Computed values

tetragonal In3AuPd4 (P4/mmm, no. 123), neutral In vacancy (VIn) (site 3 of 3), periodic cell with 32 atoms by HSE06 → density of states within about 0.4 eV of the Fermi level 0.313 states/eV per atom